compound; symmetry; theory; θ_D from the mean sound velocity [K]
monoclinic CuHg2GaSe3S; Cm; PET-OMat-S (machine-learned potential); 198.1
orthorhombic Sc3SnTe2; Immm; DFT (PBEsol); 292.5
monoclinic InHgBi2P2; Pm; DFT (PBEsol); 151.5
tetragonal MgCu2SiS4; I-42m; DFT-LDA; 368.3
tetragonal CsLiCdTe2; I-4m2; DFT (PBEsol); 160.6
TaHfMo2P4; Pmm2; DFT (PBEsol); 495.8
monoclinic In2AlAs2Sb; Cm; DFT (PBEsol); 249.8
β-SrGeP2O8; -; DFT (PBEsol); 537.4
orthorhombic AgSnSb2; Cmmm; DFT (PBEsol); 175.0
Ag4TiTe4; I-42m; DFT (PBEsol); 168.4
tetragonal NaN3; I4/mcm; DFT (PBEsol); 393.1
cubic MgZnGa4O8; F-43m; GFN1-xTB (tight binding); 400.4
tetragonal TiPtPd2; P4/mmm; HSE06 hybrid DFT; 390.6
orthorhombic Cd2HgMgSe4; Pmm2; DFT (PBEsol); 179.1
hexagonal CuYIn; P63/mmc; DFT (PBEsol); 298.3
tetragonal VW3; P4/mmm; DFT (PBEsol); 384.6
Ga2In4N3As3; Pmm2; DFT (PBEsol); 297.6
hexagonal LiBa2AgP2; P-6m2; DFT (PBEsol); 294.0
hexagonal RbAgTe; P63/mmc; GAM; 150.9
trigonal KNaPH; P3m1; DFT (PBEsol); 277.5
Pt5Zn; Cmmm; DFT (PBEsol); 280.5
monoclinic MgIn2GeN4; Pm; DFT (PBEsol); 450.7
orthorhombic RaAg2Cl6; Immm; r2SCAN meta-GGA; 164.0
monoclinic Zn3AsCl3; Pm; DFT (PBEsol); 212.2